DFT results

O_i point defect near the interface of a-HfO2 on a-In3GaZn2O8, 4.3 Å into the amorphous In3GaZn2O8 from interface 2, bonded to 2 In + 2 Zn at charge +2, bonded to 3 In + 1 Zn at charge -2 by hybrid DFT (HSE06) (remark: one site in one model; the glass itself may hold the carrier; includes a wider rearrangement of the stack; the defect moves or rebonds away from this site; not converged with the cell's size; this method missed its lab check) → transition level above valence band of amorphous In3GaZn2O8 (+1/-2) 1.35 eV, transition level below conduction band of amorphous In3GaZn2O8 (+1/-2) 0.91 eV, transition level above valence band of amorphous HfO2 (+1/-2) 1.49 eV, transition level below conduction band of amorphous HfO2 (+1/-2) 4.07 eV
near-interface oxygen vacancy in a-Al2O3/a-In3GaZn2O8, 5.2 Å into the amorphous Al2O3 from interface 1 by DFT (r2SCAN) (remark: one site in one model; one charge is only metastable; the defect moves or rebonds away from this site; a lower state of another sort isn't counted; a lower structure may be missing; the same calculation in HSE06 missed its lab check) → transition level above valence band of amorphous In3GaZn2O8 (+2/+1) 3.36 eV, transition level above valence band of amorphous In3GaZn2O8 (+2/0) 2.85 eV